DFT results

[HSE06] Cu1 Rh1 Y1 Zn1 (No. 216): calculated VBM–CBM gap = 0.00 eV
[HSE06] Mg1 Sr2 Zn1 (No. 123): volume = 33.9 Å³ per atom
[HISS] Cd1 Zr3 (No. 221) (remark: doubtful: the k-mesh, or the interpolation on it, may be too coarse): electronic density of states near the Fermi level (within about 0.2 eV) = 0.927 states/eV per atom, Fermi-surface average of vF = 2.974 10⁵ m/s
[HSE06] Ge1 Si1 Sn2 (No. 5), uniaxial strain ∥ [100]: +2.4% (remark: doubtful): calculated lowest direct bandgap = 0.438 eV
[LDA] Co1 Mg1 Ru1 Si1 (No. 216): electronic density of states near the Fermi level (within about 0.2 eV) = 0.590 states/eV per atom, Fermi-surface average of vF = 4.288 10⁵ m/s
[MACE-MPA-0 (machine-learned potential)] Br4 In1 Rb2 Tl1 (No. 10): GH = 6.86 GPa, VRH Young's modulus = 17.90 GPa, Hill-averaged Poisson ratio = 0.305, longitudinal wave speed cL in a polycrystal = 2.430 km s⁻¹, polycrystalline shear wave velocity = 1.288 km s⁻¹, Debye temperature ΘD from the average sound velocity = 124.7 K
[HISS] AgCuGa2S2Te2 (C2): volume = 24.2 Å³ per atom
[HSE06] elpasolite Cs₂KInF₆: volumetric mass density = 4.334 g/cm³, mean NN distance = 2.384 Å, cell parameter a = 9.352 Å, average K-site bond length (6 nearest neighbors) = 2.588 Å